Calculated properties

Formula  Symmetry  Theory  Electron-phonon coupling λ in r2SCAN
NaPtH3  Pm-3m, cubic  linear response in r2SCAN  0.30
Ca3AgAl5  P-3m1, trigonal  linear response in r2SCAN  0.36
RaAcPt2  P21/m, monoclinic  linear response in r2SCAN  0.27
Sr4NiPdCu2  P-6m2, hexagonal  linear response in r2SCAN  0.17
SrAl4  I4/mmm, tetragonal  linear response in r2SCAN  0.35
Li5Tl2  R-3m, rhombohedral  linear response in r2SCAN  0.59
Th4C3N  Pm-3m  linear response in r2SCAN  0.69
LuYRh2  P4/mmm, tetragonal  linear response in r2SCAN  0.08
PtCuBe2  P4/mmm, tetragonal  linear response in r2SCAN  0.63
KTa2S4  Pmm2  linear response in r2SCAN  0.68
LaMgCd  P-6m2, hexagonal  linear response in r2SCAN  0.86
RaNbO3  Pm-3m, cubic  linear response in r2SCAN  0.21
Pt2HgCd  P4/mmm, tetragonal  linear response in r2SCAN  0.18
Pt5HgSi  P4/mmm, tetragonal  linear response in r2SCAN  0.48
LaIrGe  I41md  linear response in r2SCAN  0.37
Lu2RhIr  Fm-3m, cubic  linear response in r2SCAN  0.06